Simulation summary

When a neutral In atom on Al's site in H-precovered AlN(000-1) (θ_H = 0.75 ML, cell area 1.00 nm²) is calculated with r2SCAN+rVV10 (remark: this method missed its lab check), the E(layer 2) − E(layer 6) is -0.19 eV and the E(layer 4) − E(layer 6) is -0.14 eV.